gallium mononitride, vacancy–fluorine complex (Va<sub>Ga</sub>–F<sub>i</sub>), charge -1, spin 1/2, about C1 symmetry, nucleus: Ga with 4 N at 1.91 to 1.96 Å, 1.91 Å from the atom with the most spin | PBEsol on HSE06 geometries (remark: the isotropic part lacks core polarization) | A<sub>iso</sub>(⁶⁹Ga): -74.7 MHz | ⁶⁹Ga anisotropic hyperfine parameter b (A∥ = a + 2b): 1.15 MHz
β-gallium sesquioxide in C2/m, vacant gallium site (Va<sub>Ga</sub>), charge -1, spin 1, on the Ga site with 4 O at a mean 1.84 Å, about C2h symmetry, nucleus: Ga with 4 O at 1.82 to 1.86 Å, 4.28 Å from the atom with the most spin, mean of 2 alike | DD-PBE0 on HSE06 geometries (remark: the isotropic part lacks core polarization) | A<sub>iso</sub>(⁶⁹Ga): -1.95 MHz | ⁶⁹Ga anisotropic hyperfine parameter b (A∥ = a + 2b): 0.18 MHz